Crystal	Symmetry	Case	Theory	E<sub>vac</sub> − E<sub>F</sub> [eV]
Co2Si-type Ni<sub>2</sub>Ge	-	(210) facet, without spin polarization	r²SCAN	4.87
monoclinic GeMoO<sub>4</sub>	C2/m	(001) facet	r²SCAN	5.16
Heusler Co2NbAl	Fm-3m	(331) surface	r²SCAN	4.40
Ti5Pd4P4	I4/m	(231) surface	r²SCAN	4.35
tetragonal Zr<sub>3</sub>Ir	I-42m	(210) facet	r²SCAN	3.74
ZrTi2Al5	I4/mmm	(114) surface	r²SCAN	4.35
hexagonal LaIr<sub>3</sub>Ge<sub>2</sub>	P6/mmm	(11-21) facet	r²SCAN	4.29
orthorhombic KFe<sub>2</sub>GeN	Cmcm	(110) facet	r²SCAN	2.77
orthorhombic Ta<sub>6</sub>Mo<sub>5</sub>Mn	Immm	(101) facet	r²SCAN	4.06
tetragonal Mn<sub>2</sub>FeGa<sub>3</sub>	P4/mmm	(100) facet	r²SCAN	4.04
tetragonal Ni<sub>3</sub>Cu	I4/mmm	(110) facet	r²SCAN	4.46
orthorhombic NiIrO<sub>4</sub>	Cmmm	(010) facet	r²SCAN	6.83
tetragonal MnCo<sub>5</sub>Ga<sub>2</sub>	I4/mmm	(001) facet	r²SCAN	4.53
B2 MnZn	Pm-3m	(210) surface	r²SCAN	4.20
ScMgIn	P63/mmc	(21-30) surface	r²SCAN	4.01
orthorhombic FeBeB	Cmcm	(010) facet	r²SCAN	3.78